Simulation summary

hexagonal SnKAs (space group #186) / r²SCAN (remark: without LO-TO splitting) / highest Γ-point phonon frequency 219 1/cm
trigonal Ti<sub>4</sub>La<sub>4</sub>CaO<sub>15</sub> (space group #165) / r²SCAN (remark: without LO-TO splitting) / highest Γ-point phonon frequency 780 1/cm
NaNbI2Cl6 (space group P-1) / r²SCAN+rVV10 (remark: without LO-TO splitting) / highest Γ-point phonon frequency 365 1/cm
orthorhombic AlSeBr (space group #31) / r²SCAN+D4 (remark: without LO-TO splitting) / highest Γ-point phonon frequency 449 1/cm